Computed values

Formula  System  Functional  Remark  Energy of the dissociated state (two OH groups) relative to the molecular state [eV]
single water molecule incorporated molecularly or as two hydroxyl groups in amorphous InGaZnO4 with a low density of 5.24 g cm⁻³  at a site beside a void where it rests at charge 0 as two hydroxyls, with O bonded to Zn at 1.99 Å, Zn at 2.04 Å, In at 2.25 Å, and O bonded to Zn at 2.02 Å, In at 2.18 Å  HSE06 (relaxed in HSE06)  a learned potential made the glass; not checked against measurements, and a related check on crystals missed; one site in one model  -0.06
one added water molecule (whole or as two hydroxyls) in amorphous In-Zn oxide (In:Zn = 1:2)  at a site beside a void where it rests at charge 0 as two hydroxyls, with O bonded to Zn at 1.99 Å, Zn at 2.14 Å, In at 2.27 Å, and O bonded to Zn at 2.09 Å, In at 2.17 Å  HSE06 (relaxed in HSE06)  a learned potential made the glass; not checked against measurements, and a related check on crystals missed; one site in one model; includes a lasting rearrangement of the glass  -1.13
interstitial H2O (molecular or as 2 OH) in a-In-Ga-Zn-O with In:Ga:Zn = 4:2:3  at a site beside a void where it rests at charge 0 as two hydroxyls, with O bonded to Zn at 2.02 Å, In at 2.18 Å, In at 2.43 Å, and O bonded to Zn at 2.01 Å, Zn at 2.07 Å, In at 2.42 Å  r2SCAN  a learned potential made the glass; not checked against measurements, and a related check on crystals missed; one site in one model  -0.41
one added water molecule (whole or as two hydroxyls) in amorphous In-Ga-Zn oxide (In:Ga:Zn = 3:1:1)  at a site beside a void where it rests at charge 0 as two hydroxyls, with O bonded to In at 2.15 Å, In at 2.18 Å, Zn at 2.24 Å, and O bonded to In at 2.12 Å, In at 2.29 Å  HISS  a learned potential made the glass; not checked against measurements, and a related check on crystals missed; one site in one model  -0.62
one added water molecule (whole or as two hydroxyls) in amorphous In-Ga-Zn oxide (In:Ga:Zn = 4:1:1)  at a site beside a void where it rests at charge 0 as two hydroxyls, with O bonded to Ga at 1.86 Å, In at 2.19 Å, and O bonded to Zn at 2.10 Å, In at 2.25 Å, In at 2.27 Å  r2SCAN  a learned potential made the glass; not checked against measurements, and a related check on crystals missed; one site in one model  -0.48
interstitial H2O (molecular or as 2 OH) in a-In-Ga-Zn-O with In:Ga:Zn = 1:1:2  at a site beside a void where it rests at charge 0 as two hydroxyls, with O bonded to Zn at 1.92 Å, Zn at 2.08 Å, In at 2.35 Å, and O bonded to Ga at 1.83 Å, Zn at 1.97 Å  r2SCAN  a learned potential made the glass; not checked against measurements, and a related check on crystals missed; one site in one model  -0.91
interstitial H2O (molecular or as 2 OH) in a-In-Ga-Zn-O with In:Ga:Zn = 1:3:6  at a site beside a void where it rests at charge 0 as two hydroxyls, with O bonded to Zn at 2.01 Å, Zn at 2.22 Å, In at 2.28 Å, and O bonded to Ga at 2.06 Å, In at 2.17 Å, In at 2.20 Å  HSE06  a learned potential made the glass; not checked against measurements, and a related check on crystals missed; one site in one model  -0.58
one added water molecule (whole or as two hydroxyls) in amorphous In-Zn oxide (In:Zn = 2:1)  at a site beside a void where it rests at charge 0 as two hydroxyls, with O bonded to Zn at 2.00 Å, In at 2.17 Å, In at 2.56 Å, and O bonded to Zn at 1.93 Å, Zn at 1.98 Å, In at 2.55 Å  r2SCAN  a learned potential made the glass; not checked against measurements, and a related check on crystals missed; one site in one model  -0.62